Calculated properties

1. CoNi₃Pd(112̄0) surface in #160, 7.6-Å-thick slab: BEEF-vdW (remark: doubtful: it includes the strain energy of another functional's geometry) surface energy 1.82 J/m2
2. Cu₂O₃Sr in #59, Ba_Sr defect, 1 of 8 replaced: DFT-HSE06 density of states within about 0.4 eV of the Fermi level 0.232 states/eV per atom